Computed values

We ran r2SCAN meta-GGA on the (02-21) face of rhombohedral NaLaTi2O6 (sodium lanthanum titanate) (space group R32) and found that its γ_surf is 1.04 J/m².

When the (01-12) surface of KSr7Bi3Te3 (space group R3) is calculated with r2SCAN+rVV10 (remark: perhaps lowered by a distortion), the γ_surf is 0.61 J/m².

When the (11-2) face of monoclinic CaLaAlTiO6 (space group Pc) is calculated with r2SCAN meta-GGA, the γ_surf is 1.57 J/m².

We ran r2SCAN meta-GGA on the (001) surface of Pt3Sb (space group I4/mmm) and found that its γ_surf is 1.08 J/m².